DFT results

PBE0-D3(BJ)//ωB97X-D3(BJ) run on gas-phase dissociative electron attachment e⁻ + Hf(MeCp)(NMe2)3 → Hf(NMe2)3 + MeCp⁻ (remark: not checked against measurements) finished: thermodynamic threshold energy at 0 K = 2.62 eV
PBE0-D3(BJ)//ωB97X-D3(BJ) run on gas-phase ion-pair formation e⁻ + BH(NEtMe) → BH⁻ + NEtMe⁺ (rearranged) + e⁻ (remark: not checked against measurements) finished: thermodynamic threshold energy at 0 K = 9.75 eV
B2GP-PLYP-D3(BJ)//ωB97X-D3(BJ) run on polar dissociation of an isolated As(O)H2 molecule to AsH2⁺ and O⁻ by electron impact (remark: not checked against measurements) finished: thermodynamic threshold energy at 0 K = 11.13 eV
PBE0-D3(BJ)//ωB97X-D3(BJ) run on gas-phase dissociative ionization e⁻ + AgMe → Ag⁺ + CH3 + 2 e⁻ (remark: not checked against measurements) finished: thermodynamic threshold energy at 0 K = 9.36 eV
r2SCAN-D4//ωB97X-D3(BJ) run on gas-phase electron-impact dissociative ionization e + CI2 → CI⁺ + I + 2e finished: thermodynamic threshold energy at 0 K = 10.86 eV
B2GP-PLYP-D3(BJ)//ωB97X-D3(BJ) run on gas-phase electron-impact dissociative ionization e + RuOF2 → RuOF⁺ + F + 2e (remark: not checked against measurements) finished: thermodynamic threshold energy at 0 K = 13.21 eV
B2GP-PLYP-D3(BJ)//ωB97X-D3(BJ) run on YCl2 + Cl⁺ + 2e⁻ channel in the electron ionization of gas-phase YCl3 (remark: not checked against measurements) finished: thermodynamic threshold energy at 0 K = 18.12 eV
r2SCAN-D4//ωB97X-D3(BJ) run on electron-attachment-induced cleavage of vapor-phase RuCl2(CO) into neutral RuCl(CO) and the atomic chlorine anion (remark: not checked against measurements; a ground state's spin is unsure) finished: thermodynamic threshold energy at 0 K = 0.08 eV
r2SCAN-D4//ωB97X-D3(BJ) run on gas-phase ion-pair formation e⁻ + GaMe2(OEt) → GaMe(OEt)⁺ + CH3⁻ + e⁻ (remark: not checked against measurements) finished: thermodynamic threshold energy at 0 K = 9.55 eV
r2SCAN-D4//ωB97X-D3(BJ) run on gas-phase ion-pair formation e⁻ + GaMe2(SMe) → GaMe(SMe)⁺ + CH3⁻ + e⁻ (remark: not checked against measurements) finished: thermodynamic threshold energy at 0 K = 9.53 eV
PBE0-D3(BJ)//ωB97X-D3(BJ) run on gas-phase ion-pair formation e⁻ + Nb(NtBu)(NEt2)3 → Nb(NtBu)(NEt2)2⁻ + NEt2⁺ (rearranged) + e⁻ (remark: not checked against measurements) finished: thermodynamic threshold energy at 0 K = 8.31 eV
ωB97M-V//ωB97X-D3(BJ) run on gas-phase dissociative electron attachment e⁻ + InMe2(StBu) → InMe2 + StBu⁻ (remark: not checked against measurements) finished: thermodynamic threshold energy at 0 K = 1.18 eV
ωB97M-V//ωB97X-D3(BJ) run on gas-phase S⁺ formation via e⁻ + AsS → As + S⁺ + 2e⁻ (remark: not checked against measurements) finished: thermodynamic threshold energy at 0 K = 14.36 eV
CCSD(T)//ωB97X-D3(BJ) run on gas-phase dissociative ionization e⁻ + tBuI → tBu⁺ + I + 2 e⁻, parent molecule: tert-butyl iodide finished: thermodynamic threshold energy at 0 K = 9.10 eV
ωB97M-V//ωB97X-D3(BJ) run on gas-phase ion-pair formation e⁻ + MgMeCl → MgMe⁺ + Cl⁻ + e⁻ (remark: not checked against measurements) finished: thermodynamic threshold energy at 0 K = 7.91 eV
CCSD(T)//ωB97X-D3(BJ) run on electron-impact ion-pair formation of Si⁺ and Cl⁻ from gas-phase SiCl (remark: not checked against measurements) finished: thermodynamic threshold energy at 0 K = 8.91 eV
r2SCAN-D4//ωB97X-D3(BJ) run on gas-phase ion-pair formation e⁻ + 1,3-C4H6 → CH2CHCHCH⁺ (rearranged) + H⁻ + e⁻, parent molecule: 1,3-butadiene (remark: not checked against measurements) finished: thermodynamic threshold energy at 0 K = 10.92 eV
r2SCAN-D4//ωB97X-D3(BJ) run on gas-phase ion-pair formation e⁻ + Hf(OMe)4(AsH3) → Hf(OMe)4⁻ + AsH3⁺ + e⁻ (remark: not checked against measurements) finished: thermodynamic threshold energy at 0 K = 10.40 eV
r2SCAN-D4//ωB97X-D3(BJ) run on the gas-phase dissociative electron attachment e⁻ + Ga(SMe)3 → Ga(SMe)2⁻ + SMe (remark: not checked against measurements) finished: thermodynamic threshold energy at 0 K = 1.12 eV
r2SCAN-D4//ωB97X-D3(BJ) run on gas-phase dissociative electron attachment e⁻ + TeMe(SMe) → Te(SMe) + CH3⁻ (remark: not checked against measurements) finished: thermodynamic threshold energy at 0 K = 2.02 eV
r2SCAN-D4//ωB97X-D3(BJ) run on electron-attachment-induced cleavage of vapor-phase WBr3 into neutral WBr2 and the atomic bromine anion (remark: not checked against measurements) finished: thermodynamic threshold energy at 0 K = 0.57 eV
B2GP-PLYP-D3(BJ)//ωB97X-D3(BJ) run on the gas-phase dissociative electron attachment e⁻ + RuF2Cl → RuFCl + F⁻ (remark: not checked against measurements) finished: thermodynamic threshold energy at 0 K = -0.02 eV
r2SCAN-D4//ωB97X-D3(BJ) run on gas-phase Br⁺ formation via e⁻ + InBr → In + Br⁺ + 2e⁻ (remark: not checked against measurements) finished: thermodynamic threshold energy at 0 K = 15.75 eV
CCSD(T)//ωB97X-D3(BJ) run on gas-phase dissociative ionization e⁻ + ZrCl2(OMe) → ZrCl(OMe)⁺ + Cl + 2 e⁻ (remark: not checked against measurements) finished: thermodynamic threshold energy at 0 K = 11.86 eV
ωB97M-V//ωB97X-D3(BJ) run on the gas-phase dissociative electron attachment e⁻ + AlOI → AlO + I⁻ (remark: not checked against measurements) finished: thermodynamic threshold energy at 0 K = -0.05 eV
B2GP-PLYP-D3(BJ)//ωB97X-D3(BJ) run on dissociative attachment of a free electron to AlH2F (gas phase, products AlH2⁻ and F) (remark: not checked against measurements) finished: thermodynamic threshold energy at 0 K = 5.84 eV
r2SCAN-D4//ωB97X-D3(BJ) run on polar dissociation of an isolated PtO2 molecule to PtO⁺ and O⁻ by electron impact (remark: not checked against measurements) finished: thermodynamic threshold energy at 0 K = 13.62 eV
r2SCAN-D4//ωB97X-D3(BJ) run on dissociative electron attachment to gas-phase SbCl2(NCO) producing SbCl2⁻ and NCO (remark: not checked against measurements; a ground state's spin is unsure) finished: thermodynamic threshold energy at 0 K = 1.52 eV
r2SCAN-D4//ωB97X-D3(BJ) run on gas-phase dissociative electron attachment e⁻ + SiH2(NMe3) → SiH(NMe3)⁻ (as loosely held pieces) + H (remark: not checked against measurements; a ground state's spin is unsure) finished: thermodynamic threshold energy at 0 K = 2.96 eV
ωB97M-V//ωB97X-D3(BJ) run on the gas-phase ion-pair formation e⁻ + AlMe(SH) → AlMe⁺ + SH⁻ + e⁻ (remark: not checked against measurements) finished: thermodynamic threshold energy at 0 K = 7.91 eV
B2GP-PLYP-D3(BJ)//ωB97X-D3(BJ) run on gas-phase dissociative ionization e⁻ + HfCp(NH2)3 → Hf(NH2)3 + Cp⁺ + 2 e⁻ (remark: not checked against measurements) finished: thermodynamic threshold energy at 0 K = 12.68 eV
PBE0-D3(BJ)//ωB97X-D3(BJ) run on non-resonant production of the fragment ion pair Sb⁺ + SH⁻ by electron impact on gaseous Sb(SH) (remark: not checked against measurements; an atom's spin-orbit lowering may be too small) finished: thermodynamic threshold energy at 0 K = 8.99 eV